Computed values

Neutral S on the Mo site (S_Mo) (site 1 of 2) in Mo₂NbS₈W in Pmm2, no. 25 (24-atom cell) was studied in revTPSS, where its electronic density of states near the Fermi level (within about 0.4 eV) equals 0.375 states/eV per atom.
As at the Se position (As_Se) (next to 3 Sn) in a sheet of Se₆Sn₂Ti (1 in 18) was studied in DFT-PBEsol, where its electronic density of states near the Fermi level (within about 0.4 eV) equals 0.299 states/eV per atom.
Within vdW-DF-cx, Fe at the Pd position (Fe_Pd) in Ni₅Pd₂Pt in P4/mmm, no. 123 (25% Fe) is found to have an electronic density of states near the Fermi level (within about 0.4 eV) of 1.343 states/eV per atom, a spin polarisation in the vicinity of the Fermi level of -48.89 %, a total spin moment m_s of the cell of 10.66 μ_B and a maximum spin magnetic moment on a single atom of 2.845 μ_B.
Within DFT-PBE, a neutral W-site vacancy (V_W) in O₄TaW in P4̄2₁m, no. 113 (24-atom cell) is found to have an electronic density of states near the Fermi level (within about 0.4 eV) of 0.350 states/eV per atom.